DFT results

According to one-shot HSE06 on r2SCAN+rVV10 orbitals and geometries, an m-ZrO2 (111) slab in vacuum (P21/c, 5 cation layers) (double-sided H2O adsorption, 5 per side per 49 Å² cell) (remark: not checked against measurements; some molecules are loosely bound and turn easily; sensitive to the arrangement of H; the k-mesh can miss a band edge) has an average ionization potential of the two surfaces of 6.25 eV, an EA (average of both surfaces) of 0.78 eV and a calculated bandgap energy (counting any surface states) of 5.48 eV. According to HSE06 on r2SCAN+rVV10 geometries, a free-standing HfO2 slab (parent phase: polar orthorhombic Pca21, orientation: (100), cation layers: 6) (polar axis along c, 1 O replaced by NH on each surface per 25 Å² cell) (remark: this method missed its lab check; sensitive to the arrangement of H; the k-mesh can miss a band edge) has an ionisation energy from the bulk band edge (mean of both faces) of 7.67 eV. According to one-shot HSE06 on r2SCAN+rVV10 orbitals and geometries, a free-standing (011) film of 8 cation layers cut from polar orthorhombic (Pca21) Hf0.5Zr0.5O2 (polar axis c, Hf and Zr in alternate planes, with 3 H2O taken up on each face and 1 × (H⁺ taken off on the positive face and H⁺ added on the negative face) per 37 Å² cell) (remark: this method missed its lab check; sensitive to the arrangement of H; the k-mesh can miss a band edge) has an ionization energy from the bulk VBM at the positive polar surface of 7.28 eV and an IP (bulk VBM, P⁻ surface) of 6.45 eV.